DFT results

Calculations on cubic TaC (100) on top of tetragonal TiAlN₂ (001) [rock salt (100)] with r2SCAN+rVV10 yield an ideal work of separation of 2.03 J/m^2, a smallest cross-interface atomic separation of 2.11 angstrom and a contact potential difference Φ(TaC) − Φ(TiAlN₂) of 2.17 eV.
With r2SCAN+rVV10, we obtain for bcc Nb (100) on top of tetragonal Zr₂Si (001) an ideal work of separation of 4.74 J/m^2, a smallest cross-interface atomic separation of 2.64 angstrom and a contact potential difference Φ(Nb) − Φ(Zr₂Si) of -1.20 eV.
With r2SCAN+rVV10, we obtain for cubic TiIr₃ (100) on top of sodalite-type Ca₄Al₆O₁₃ (100) (remark: this method failed a lab check: work of separation) an ideal work of separation of 1.38 J/m^2.
Calculations on Al₃Co on a SiO₂ substrate with r²SCAN (remark: a learned potential made the glass) yield an effective work function of the metal on the dielectric of 4.09 eV, a Φ_m of the separated electrode of 4.22 eV and an unrelaxed W_sep of 0.744 J/m^2.
With r²SCAN, we obtain for Cd₃Nb on a SiO₂ substrate (remark: a learned potential made the glass) an effective work function of the metal on the dielectric of 3.82 eV, a Φ_m of the separated electrode of 3.88 eV and an unrelaxed W_sep of 0.205 J/m^2.
Calculations on hexagonal V₂AlC (0001) on top of tetragonal Cu₂CdSiTe₄ (001) with r2SCAN+rVV10 (remark: this method failed a lab check: work of separation) yield an ideal work of separation of 2.59 J/m^2.
With r²SCAN, we obtain for a Ca₃Hg₂(111) slab (P4/mbm) a surface formation energy of 0.67 J/m^2.
With r2SCAN+rVV10, we obtain for cubic NbC (100) on top of tetragonal MoO₂ (001) an ideal work of separation of 1.59 J/m^2, a smallest cross-interface atomic separation of 1.97 angstrom and a contact potential difference Φ(NbC) − Φ(MoO₂) of -0.813 eV.
With r2SCAN+rVV10, we obtain for α-MoB (001) on top of orthorhombic BaSiO₃ (001) a smallest cross-interface atomic separation of 1.46 angstrom and an interface dipole of 2.64 eV.
Calculations on P213 CoSi(100) on Pnma BaCl2(100) with r2SCAN+rVV10 yield a smallest cross-interface atomic separation of 2.27 angstrom and an interface dipole of 0.294 eV.
With r2SCAN+rVV10 with HSE06 band edges, we obtain for a film of cubic LaP (100) on cubic BaSnO₃ (100) an E_v(LaP) - E_v(BaSnO₃) of 3.33 eV and an E_c(LaP) - E_c(BaSnO₃) of 0.825 eV.
Calculations on hexagonal Zr₅Si₃ (101̄0) on top of cubic CoSi₂ (111) with r2SCAN+rVV10 yield an ideal work of separation of 3.78 J/m^2, a smallest cross-interface atomic separation of 2.55 angstrom and a contact potential difference Φ(Zr₅Si₃) − Φ(CoSi₂) of -1.60 eV.